[r2SCAN+rVV10] polar Pca2₁ HfO2 containing Y on 12.5% of cation sites together with compensating O-site vacancies on 3.12% of O sites, (001) film, 0% biaxial strain, one Hf28Y4O62 SQS: ρ = 9.721 g/cm^3, effective frequency of the polar lattice vibrations = 293 cm⁻¹
[PBEsol on HSE06 geometries] Al2O3/In0.5Ga0.5As(110) interface, model's 18 Ga atoms bonded to four As in the In0.5Ga0.5As in a stack (remark: atoms' shifts narrowly missed their lab check; one small model of the interface; the alloy is an ordered stand-in): mean initial-state Ga 2p binding energy shift relative to the average in the In0.5Ga0.5As interior = 0.00 eV, lowest initial-state contribution to the gallium 2p chemical shift from the mean peak position inside the In0.5Ga0.5As = -0.07 eV, maximum initial-state Ga 2p binding energy shift relative to the average line inside the In0.5Ga0.5As = 0.06 eV